DFT results

| formula | space group | system | method | result |
|---|---|---|---|---|
| LaMg4Si3 | P4/mmm | - | PET-OMAD-S (machine-learned potential) | frequency of the lowest Γ-point optical mode (negative values denote imaginary frequencies) 94.75 1/cm |
| Mo3MnN4 | P2/m | - | PBE | atomic volume 9.7 A^3/atom |
| WAlN2 | P3m1 | - | PBE | atomic volume 11.3 A^3/atom |
| Sc3YB2N6 | Cm | (100) in-plane biaxial strain of -3%, no out-of-plane cell relaxation | PBEsol | mean distance to the closest neighbouring atom 1.666 angstrom; shortest B nearest-neighbour distance 1.320 angstrom; longest B bond length in the first coordination shell 1.352 angstrom |
| Co5Ag6Au | P3m1 | lattice parameters set to Co5Ag6Cu values | PBE | calculated E_gap 0.00 eV |
| SbAl3N4 | P-43m | - | LAK | density of states within about 0.2 eV of the Fermi energy 0.255 states/eV per atom |
| NbVN2 | P3m1 | - | PET-OMat-S (machine-learned potential) | elastic stiffness coefficient c44 29.47 GPa; ν_VRH 0.433; longitudinal wave velocity of the polycrystalline aggregate 6.618 km/s; isotropic aggregate VS 2.270 km/s; θD from the mean sound velocity 333.9 K |
| MnP-type NiSi | Pnma | (001) in-plane biaxial strain of +1.6%, no out-of-plane cell relaxation | PBEsol | E_strain 7.730 meV per atom; half-trace of the in-plane stress tensor (compression negative) 6.588 GPa |